{"formula": "C1 Co3 Ta3", "sg": "Fd3̄m, cubic", "xc": "r²SCAN", "remark": "the magnetic order is undecided", "site magnetic moment (max.) [μB]": 1.72, "spontaneous magnetization [T]": 0.55, "abs(P(E_F)) [%]": 0.0}
{"formula": "Mg1 S2 V1", "sg": "R3̄m, rhombohedral", "xc": "r²SCAN", "site magnetic moment (max.) [μB]": 2.39, "spontaneous magnetization [T]": 0.00, "FM stabilisation energy against the most favourable competing order [meV per magnetic atom]": -108}